Calculations on the reaction O-H* + Mo(NtBu)2(NMe2)2 → O-Mo(NtBu)(NHtBu)(NMe2)2* (Mo(NtBu)2(NMe2)2 = bis(tert-butylimido)bis(dimethylamido)molybdenum) on a-HfO₂ with an OH site density of 6.7 sites/nm² (2.39 nm² of surface per supercell) with ωB97M-V//r2SCAN+rVV10 (remark: r2SCAN+rVV10 missed its lab check on barriers; one patch of a glass that a learned potential made) yield an activation barrier (from the adsorbed state) of 0.70 eV and a transition-state energy (relative to the separated reactants) of -1.16 eV.